formula, symmetry, functional, compression modulus [GPa]
Fe2 Ru1, Fmmm, SevenNet-0 (machine-learned potential), 227
Cd1 Mg1 S4 Zn2, R3m, PET-OMAD-S (machine-learned potential), 65